| Compound | Symmetry | Functional | E$_f$ [eV per atom] |
|---|---|---|---|
| KH2ClF6 | C2/m | HSE06 | -1.5 |
| Ru$_2$AlB$_2$ | Cmmm, No. 65 | r2SCAN | -0.4 |